Calculated properties

bare Co(0001) surface, ordered monolayer of the thiol C12H10S (R-SH → RS* + ½ H2, R = biphenyl-4-yl), packing density 3.81 molecules/nm², 2 per supercell | rev-vdW-DF2 (remark: this kind of calculation missed its lab check; such changes were mostly too negative) | ΔΦ: -1.47 eV
bare Cu(100) surface, ordered monolayer of the phosphonic acid C6H6F9O3P (R-PO(OH)2 → RPO3H* + ½ H2, R = 1H,1H,2H,2H-perfluorohexyl), packing density 3.16 molecules/nm², 1 per supercell | optB88-vdW on rev-vdW-DF2 geometries (remark: this kind of calculation missed its lab check; such changes were mostly too negative; noisy by about 0.05 eV) | ΔΦ: -0.38 eV